First-principles data

At the PBEsol level, Zn₃Al₂S₅Se [R3] shows an elastic constant C13 of 30.44 GPa, an elastic constant C33 of 119.9 GPa, an elastic constant C44 of 25.51 GPa, a Poisson's ratio (Hill average) of 0.275, a longitudinal speed of sound in a polycrystal of 4.972 km/s and a transverse speed of sound in a polycrystal of 2.769 km/s.

According to PBEsol, Al₇P₅As₂ [R3m] has an elastic constant C13 of 44.23 GPa, an elastic constant C33 of 158.7 GPa, an elastic constant C44 of 38.54 GPa, a Poisson's ratio (Hill average) of 0.274, a Vickers hardness (empirical estimate) of 6.623 GPa and a longitudinal speed of sound in a polycrystal of 7.129 km/s.

At the PBEsol level, TiIr₂Ga [I4/mmm] shows an elastic constant C13 of 195.4 GPa, an elastic constant C33 of 372.4 GPa, an elastic constant C44 of 118.8 GPa, a Drude plasma energy (mean over directions) of 5.189 eV, a Drude plasma energy (in the basal plane) of 2.357 eV and a Drude plasma energy (along c) of 8.346 eV.

According to PBEsol, LiZn₂GaS₄ [I4̄2m] has an elastic constant C13 of 52.65 GPa, an elastic constant C33 of 86.52 GPa, an elastic constant C44 of 40.02 GPa, a Poisson's ratio (Hill average) of 0.306, a longitudinal speed of sound in a polycrystal of 5.271 km/s and a transverse speed of sound in a polycrystal of 2.788 km/s.

At the PBEsol level, MgZnSeTe [R3m] shows an elastic constant C13 of 30.66 GPa, an elastic constant C33 of 79.35 GPa, an elastic constant C44 of 14.37 GPa, a Poisson's ratio (Hill average) of 0.335, a longitudinal speed of sound in a polycrystal of 4.019 km/s and a transverse speed of sound in a polycrystal of 2.004 km/s.

According to rVV10, TaS₂H [R3m] has an elastic constant C13 of 12.20 GPa, an elastic constant C33 of 51.82 GPa, an elastic constant C44 of 12.06 GPa and a Poisson's ratio (Hill average) of 0.257.

According to HSE06, KHI₂ [I4/mcm] has an elastic constant C13 of 4.18 GPa, an elastic constant C33 of 11.99 GPa, an elastic constant C44 of 3.12 GPa, a Poisson's ratio (Hill average) of 0.277, a longitudinal speed of sound in a polycrystal of 2.144 km/s and a transverse speed of sound in a polycrystal of 1.191 km/s.

At the PBEsol level, MgCdZn₂O₄ [I4̄2m] shows an elastic constant C13 of 116.5 GPa, an elastic constant C33 of 141.7 GPa, an elastic constant C44 of 51.55 GPa, a Poisson's ratio (Hill average) of 0.382, a longitudinal speed of sound in a polycrystal of 5.644 km/s and a transverse speed of sound in a polycrystal of 2.469 km/s.